At the PBEsol on HSE06 geometries level, the Mg-Sc pair (Mg_Hf–Sc_Hf) in o-HfO2 (Pca21, no. 29) (charge 0, spin 1/2, about C1 symmetry, nucleus: Sc with 6 O at 2.02 to 2.26 Å, part of the defect, 4.17 Å from the atom with the most spin) (remark: not checked against measurements; a lower, rearranged state exists; the electron may be partly the host's own; the sign means little, as η is near 1) shows a quadrupole coupling eQVzz/h of ⁴⁵Sc of -17.7 MHz.